DFT results

compound & space group & method & density of states at the Fermi level [per eV per atom] \\
\hline
Mn3CoAs4 & P2/m & r2SCAN meta-GGA & 0.34 \\